Computed values

| crystal | space group | system | functional | isotropic ¹³C hyperfine coupling constant [MHz] | ¹³C anisotropic hyperfine parameter b (A∥ = a + 2b) [MHz] | Voronoi atomic spin population ρ [electrons] | s contribution to the site's PAW-sphere spin magnetisation [electrons] | local p-channel spin population (PAW-sphere projection) [electrons] |
|---|---|---|---|---|---|---|---|---|
| cubic diamond (carbon) | - | substitutional Hf dopant (Hf(C)), charge +1, spin 1/2, about Cs symmetry, nucleus: C with 4 C at 1.51 to 1.55 Å, 2.26 Å from the atom with the most spin, mean of 2 alike | HSE06 | 10.9 | 2.32 | 0.016 | 0.002 | 0.010 |
| 4H-silicon carbide | P6₃mc, no. 186 | Sc–C defect pair (Sc(Si)–Cᵢ), 4H polytype, charge 0, spin 1/2, on the quasi-cubic site of Si, about Cs symmetry, nucleus: C with 3 Si at 1.81 to 1.83 Å and 1 Sc at 2.11 Å, 3.03 Å from the atom with the most spin | HSE06 | 5.96 | 3.71 | 0.034 | 0.001 | 0.016 |